{"compound": "clean (111) surface of copper", "system": "reaction Ru(tmm)(CO)3 → Ru(CO)3* + tmm* (Ru(tmm)(CO)3 = tricarbonyl(trimethylenemethane)ruthenium) at a full inhibitor layer of octylphosphonic acid (bound by OctPO3H2 → PC8H18O3* + ½ H2; 5.4 per nm²), less one molecule per cell,, at a gas pressure of 10 Pa, in a 1.48 nm² simulation cell", "method": "transition-state theory on optB88-vdW//r²SCAN+rVV10", "remark": "not checked against measurements; a surface atom is drawn up, over an unknown barrier; from a constrained structure, not a true saddle; its electronic state is in doubt; the inhibitors move aside, over an unknown barrier; the reference layer relaxed to a lower form; with estimated vibrations", "Arrhenius activation energy of the surface reaction starting from the adsorbed state at 250 °C [eV]": 3.35, "log10 of the forward rate constant from the adsorbed state (s⁻¹) at 250 °C": -19.0, "log10 of the reaction probability per surface collision at 250 °C": -32.6}
{"compound": "OH-terminated monoclinic HfO₂(1̄11) (2.3 terminal and 2.3 bridging OH nm⁻²)", "system": "reaction Mo(CO)6 → Mo(CO)5* + CO, at a gas pressure of 10 Pa, in a 1.31 nm² simulation cell", "method": "transition-state theory on ωB97M-V//r²SCAN+rVV10", "remark": "not checked against measurements; with estimated vibrations", "Arrhenius activation energy for product desorption into the gas phase at 250 °C [eV]": 0.55, "lg(k_des/s⁻¹) for gaseous product desorption, T = 250 °C": 10.5}
{"compound": "bare Ru(0001)", "system": "reaction Ta(NtBu)(NMe2)3 → C10H26N4Ta* + H* (by C-H scission; Ta(NtBu)(NMe2)3 = (tert-butylimido)tris(dimethylamido)tantalum) at a full inhibitor layer of (dimethylamino)trimethylsilane (bound by SiMe3(NMe2) → SiC5H14N* + ½ H2; 1.9 per nm²), 1.57 nm² cell", "method": "rev-vdW-DF2//r²SCAN+rVV10", "remark": "not checked against measurements; an unconfirmed saddle; the inhibitors move aside, over an unknown barrier", "barrier height measured from the adsorbed state [eV]": 1.58}
{"compound": "clean TiN (100) facet", "system": "reaction C2F3O2* → CF3* + CO2 at a full inhibitor layer of CF3COOH (bound by CF3COOH → C2O2F3* + ½ H2; 5.6 per nm²), A = 1.78 nm² per cell", "method": "r²SCAN+rVV10", "interatomic C–C distance at the TS for a bond that breaks [Å]": 2.57, "shorter of the two scissile oxygen–titanium bond distances at the transition state [Å]": 2.34, "oxygen–titanium distance in the transition state for the longer of the two such bonds broken in the reaction [Å]": 5.42, "lower bound on the saddle-point imaginary frequency [cm⁻¹]": 159}
{"compound": "methylated amorphous SiO2 (a model of SiOCH), with 2.8 Si-CH3 and 1.4 OH per nm², carrying the product of O-H* + Mo(PhEt)2 → O-Mo(PhEt)(PhEt·H)*", "system": "H2 adsorbed, 1.45 nm² cell", "method": "optB88-vdW//r²SCAN+rVV10", "remark": "not checked against measurements; one patch of a glass that a learned potential made; the precursor's own reaction is doubtful; the slab may have a lower form", "molecular adsorption energy (negative if bound) [eV]": -0.10}
{"compound": "clean (110) surface of tungsten", "system": "reaction Ru(tmm)(CO)3 → C7H5O3Ru* + H* (by C-H scission; Ru(tmm)(CO)3 = tricarbonyl(trimethylenemethane)ruthenium) at a full inhibitor layer of aniline (bound by aniline → C6H6N* + ½ H2; 2.7 per nm²), at a gas pressure of 10 Pa, in a 1.48 nm² simulation cell", "method": "transition-state theory on r²SCAN+rVV10", "remark": "not checked against measurements; an unconfirmed saddle; assumes that the H is carried off; with estimated vibrations", "common logarithm of the net per-site reaction rate in s⁻¹ at 150 °C, competition from other reactions ignored": -9.8, "common logarithm of the net per-site reaction rate in s⁻¹ at 250 °C, competition from other reactions ignored": -8.5, "common logarithm of the net per-site reaction rate in s⁻¹ at 350 °C, competition from other reactions ignored": -7.7}
{"compound": "disordered RuO2 layer on Ru(0001), with 3.8 OH per nm² (a model of ruthenium's native oxide)", "system": "reaction Ru(tmm)(CO)3 → Ru(tmm)(CO)2* + CO (Ru(tmm)(CO)3 = tricarbonyl(trimethylenemethane)ruthenium) at a full inhibitor layer of pyridine (bound by pyridine → pyridine*; 1.9 per nm²), less one molecule per cell,, 1.57 nm² cell, gas at 10 Pa", "method": "transition-state theory on optB88-vdW//r²SCAN+rVV10", "remark": "not checked against measurements; from a constrained structure, not a true saddle; its electronic state is in doubt; one patch of a glass that a learned potential made; the products lie above the transition state; with estimated vibrations", "log10 of the reaction probability per surface collision at 250 °C": -4.8}
{"compound": "non-crystalline Si₃N₄ with 4.3 surface NH₂ and 4.3 surface NH per square nanometer", "system": "bis(cyclopentadienyl)dihydridomolybdenum adsorbed on a full inhibitor layer of acetic acid (bound by AcOH + NH2* → C2H3O2* + NH3; 4.3 per nm²), less one molecule per cell,, A = 1.16 nm² per cell", "method": "transition-state theory on r²SCAN+rVV10", "remark": "not checked against measurements; one patch of a glass that a learned potential made; the slab has a lower form; with estimated vibrations", "Arrhenius activation energy of molecular desorption at 250 °C [eV]": 0.76, "log10 of the pre-exponential factor for molecular desorption in s⁻¹ at 250 °C": 17.0, "log10 of the molecular desorption rate constant in s⁻¹ at 150 °C": 8.0, "log10 of the molecular desorption rate constant in s⁻¹ at 250 °C": 9.7, "log10 of the molecular desorption rate constant in s⁻¹ at 350 °C": 10.9}